Calculated properties

ordered InP0.5As0.5 (P3m1, No. 156), +1.2% biaxial strain in the (0001) plane / r2SCAN / atomic volume: 28 Å3/atom